First-principles data

[DFT-r2SCAN] cubic intermetallic Pt7Al [Fm-3m, no. 225]: magnetic moment = 0.00 μB/atom
[DFT-r2SCAN] trigonal lanthanum yttrium silver fluoride LaY2Ag3F12 [P3, no. 143]: magnetic moment = 0.00 μB/atom
[DFT-HSE06] LiLa2BiO6 [P21/c]: magnetic moment = 0.00 μB/atom
[B3LYP] triclinic BeCd7PbSi7As12P4 [P1, no. 1]: magnetic moment = 0.00 μB/atom
[r²SCAN+rVV10] orthorhombic ZnGaOF3 [Pmn21, no. 31]: magnetic moment = 0.00 μB/atom
[DFT-r2SCAN] L21 NdAg2In (remark: 4f moments left out): magnetic moment = 0.00 μB/atom
[DFT-r2SCAN] TcC [P-6m2]: magnetic moment = 0.00 μB/atom
[r²SCAN+rVV10] monoclinic cesium niobium tin antimonide CsNb3SnSb2 [C2/m, no. 12]: magnetic moment = 0.00 μB/atom
[DFT-r2SCAN] rhombohedral intermetallic Y3PdCu [R3, no. 146] (remark: the magnetic order is undecided): magnetic moment = 0.06 μB/atom
[DFT-r2SCAN] orthorhombic indium gallium aluminum phosphide InGaAl2P4 [Pmn21, no. 31]: magnetic moment = 0.00 μB/atom
[LAK] Mg7Be7Al3Si16P31 [P1]: magnetic moment = 0.00 μB/atom
[DFT-PBEsol] tetragonal intermetallic TaIr5Zn2 [I4/mmm, no. 139]: magnetic moment = 0.00 μB/atom
[DFT-r2SCAN] triclinic Bi5As11O23 [P1, no. 1]: magnetic moment = 0.00 μB/atom
[SCAN] orthorhombic magnesium zinc oxide MgZnO2 [Cmmm, no. 65]: magnetic moment = 0.00 μB/atom
[DFT-r2SCAN] Be2Ga2Al4O11 [C2/c]: magnetic moment = 0.00 μB/atom
[DFT-r2SCAN] orthorhombic Sc2ZrNi2CuSn3 [Imm2, no. 44]: magnetic moment = 0.00 μB/atom